DFT results

PBE run on trigonal Al2GaP2As(11-20) surface (P3m1), slab thickness = 7.9 Å finished: mean distance to the nearest neighbour = 2.369 Å, distance between the film's outermost nuclei = 6.652 Å, shortest distance between two atoms = 2.333 Å
LDA run on orthorhombic RuVO4(010) surface (Cmmm), slab thickness = 9.9 Å finished: mean distance to the nearest neighbour = 1.852 Å, distance between the film's outermost nuclei = 9.408 Å, shortest distance between two atoms = 1.718 Å
PBEsol run on rhombohedral In4GaAs2Sb3(11-20) surface (R3m), slab thickness = 8.9 Å finished: mean distance to the nearest neighbour = 2.669 Å, distance between the film's outermost nuclei = 7.723 Å, shortest distance between two atoms = 2.617 Å
PBEsol run on wurtzite gallium monoarsenide(11-20) surface (P6_3mc), slab thickness = 4.0 Å finished: mean distance to the nearest neighbour = 2.408 Å, distance between the film's outermost nuclei = 2.480 Å, shortest distance between two atoms = 2.408 Å